At the r²SCAN+rVV10 level, hexagonal Ac₂Ni₂I (P6̄m2, No. 187) shows an enthalpy of formation of -0.74 eV per atom.
According to vdW-DF3-opt2, orthorhombic YSe₂S (Cmcm, No. 63) has a calculated bandgap of 0.00 eV.
According to r²SCAN, of the electrons alone, at long wavelengths, TlBiO2 (C2/c) has a refraction index of 2.290 and a refractive index anisotropy (Δn) of 0.189.
According to r²SCAN+rVV10, AuPO3 (C2221) has a frequency of the lowest-lying optic mode at the zone centre of 61 cm⁻¹ and a highest zone-centre vibrational frequency including the LO shift of 1214 cm⁻¹.
At the r²SCAN level, NbOBrCl (C2) shows an average volume per atom of 23.1 Å3/atom.
According to r²SCAN, monoclinic MoSiP (C2/m, No. 12) has an enthalpy of formation of -0.36 eV per atom.
According to r²SCAN, trigonal LiTa₂S₄ (P3̄m1, No. 164) has a total magnetic moment per atom of 0.00 Bohr magnetons per atom.
According to r²SCAN, cubic LiCd₂Ga (Fm3̄m, No. 225) has a calculated bandgap of 0.00 eV.
According to r²SCAN, trigonal K₃H (P3̄m1, No. 164) has a r2SCAN resistivity of a square wire of width 8 nm at room temperature of 21.2 micro-ohm cm.
At the r²SCAN level, triclinic CsTl₇(TeO₃)₄ (P1, No. 1) shows a high-frequency dielectric constant ε_∞ (r2SCAN) of 4.82.
At the PBEsol, quasi-harmonic to first order level, cubic dysprosium monoantimonide (Fm3̄m, No. 225) shows a linear thermal expansivity α averaged from 300 K to 1000 K using the PBEsol functional of 10.3 10⁻⁶/K, a PBEsol coefficient of linear thermal expansion (CLTE) at room temperature, averaged over the three axes of 10.1 10⁻⁶/K, a GGA-PBEsol mean Grüneisen coefficient at room temperature of 1.40 and an α_V B_T (300 K, PBEsol) of 2.00 MPa/K.
At the r²SCAN level, orthorhombic diboron trioxide (Fdd2, No. 43) shows a mass per unit volume of 2.15 g/cm3, an energy relative to competing phases of 36 meV per atom and an E_coh of 6.69 eV per atom. In the lab, B2O3 (amorphous) shows a density of 1812 kg/m³ (298 K). In the lab, B2O3 (phase not stated) shows a cohesive energy of 754.43 kcal/mol (single crystal, atomization enthalpy at 298.15 K).